crystal	space group	theory	remark	energy of formation [eV per atom]
MgZnO₂	C2/c, monoclinic	HSE06	doubtful: it includes the strain energy of another functional's geometry	-1.97
Nb₃Mo₅	Cmmm, orthorhombic	r2SCAN+SOC	-	-0.11